Simulation summary

At the HISS level, Hf-site Al (AlHf) in monoclinic HfO<sub>2</sub> (space group P2<sub>1</sub>/c) (net spin 2 μB at charge +1 and 1 μB at charge 0) (remark: the same atoms are lower as another defect; such values missed their lab check) shows a vertical transition energy for radiative electron capture, initial charge state +1 of 4.22 eV.
According to DFT-PBEsol, the band of the O-H stretch of weakly hydrogen-bonded OH bonded to Si (2 modes per cell) at the reacting site before the step O-H* + HfCl4 → O-HfCl3* + HCl on α-cristobalite SiO2(101) with 4.9 single silanols per nm² (1.6 nm² cell) (remark: not checked against measurements; rough, from few k-points) has a total in-plane IR intensity per cell (both components added) of 1100 km/mol.
At the rev-vdW-DF2 level, Ti(cyclo[CCHCHCHCH])Cl3 adsorbed on Si-terminated C49-TiSi2(021) (axes a < c < b) shows a q<sub>ads</sub> (Bader) of -0.89 e, a work-function difference between the surface with and without the adsorbate, one adsorbate per 1.36 nm² of 0.01 eV and a highest unscaled harmonic adsorbate frequency ω<sub>max</sub> of 3149 cm^-1.
At the transition-state theory on r2SCAN+rVV10 level, the reaction O-[C4H12NSi]* + MoO2Cl2 → O-MoOCl2(O[C4H12NSi])* at a full inhibitor layer of bis(dimethylamino)dimethylsilane (bound by SiMe2(NMe2)2 + H* → SiC4H12N* + C2H7N; 1.8 per nm²) on a-Al<sub>2</sub>O<sub>3</sub> with a surface OH coverage of 7.2 per nm² (1.11 nm² cell, gas at 10 Pa) (remark: not checked against measurements; one patch of a glass that a learned potential made; the slab has a lower form; with estimated vibrations) shows a log10 A (s⁻¹), reaction from the adsorbed state, 400 °C of 13.2 and a log10 of the first-order rate constant for reaction of the adsorbed species, in s⁻¹, at 400 °C of -2.9.